Simulation summary

When aqueous-phase H3PO4 attack cleaving the Sn–N linkage of the Sn(OH)3-NHSn(OH)3 cluster representing an oxidized tin nitride surface (3 extra explicit H2O, [etchant] = 1 M, incoming ligand coordinates to the metal first) is calculated with ωB97M-V/C-PCM//B3LYP-D4 (remark: this method missed its lab check; rough, as its top isn't a saddle; the metal has fewer neighbors than in many solids, so may react far more easily than its film; the metal may hold too few waters; ωB97M-V's barriers on metals are below measured ones; forms with a further bridge, which can be much lower, were left out), the Gibbs energy barrier at 25 °C (largest rise from the reactants or any minimum reached first) is 58.4 kJ/mol and the log10 of the Eyring rate per bond in s⁻¹ (25 °C, 1 mol/L of etchant) is 2.6.